First-principles data

GLLB-SC predicts that orthorhombic strontium stannate (SrSnO3) (space group Imma, No. 74) (+2.4% [010] uniaxial strain) has a mean electron mass of 0.34 electron masses.

TASK predicts that monoclinic HZO (HfZrO4) (space group Pm, No. 6) has a mean electron mass of 1.23 electron masses.